First-principles data

When TiIrZnAl (space group F-43m) is calculated with PBEsol+DMFT, the largest local d moment surviving at long times in the paramagnet is 0.039 μ_B and the maximum equal-time d-shell moment is 1.617 μ_B. We ran MACE-MPA-0 (machine-learned potential) on Rb<sub>2</sub>BiIO<sub>6</sub> (space group Fm-3m) (remark: without LO-TO splitting) and found that its highest-frequency Γ mode without LO–TO splitting is 608 cm^-1. We ran HSE06 on CaSrF2 (space group C2/m) and found that its electronic density of states near the Fermi level (within about 0.4 eV) is 0.359 states/eV per atom. We ran LDA on Bi<sub>2</sub>GaO<sub>4</sub>F (space group C2/m) and found that its V/N is 12.7 A^3/atom. When ordered GaP<sub>0.125</sub>As<sub>0.875</sub> (space group R3m) (lattice parameters set to In<sub>8</sub>PAs<sub>7</sub> values) is calculated with PBE0, the calculated minimum direct band gap is 0.395 eV. When Sr<sub>2</sub>BeN<sub>2</sub> (space group I4/mmm) is calculated with PBEsol (remark: doubtful), the static ε<sub>r</sub> is 17.8. When stannite-type CZGS is calculated with r2SCAN, the E<sub>form</sub> is -0.58 eV per atom. When gallium antimonide-I is calculated with PBEsol, the lattice thermal conductivity (κ<sub>xx</sub> + κ<sub>yy</sub> + κ<sub>zz</sub>)/3 at 300 K is 32.15 W/m-K and the Tr(κ<sub>L</sub>)/3 at 300 K with zero isotopic mass variance is 33.02 W/m-K. As measured, it has a thermal conductivity of 0.35 W/(cm K) (cubic, 298 K).